Calculated properties

Compound & Symmetry & Theory & Remark & Highest zone-center phonon frequency [cm-1] \\
\hline
GaIn$_3$Cu$_4$Ba$_2$ & #115 & PET-OMat-S (machine-learned potential) & without LO-TO splitting & 159 \\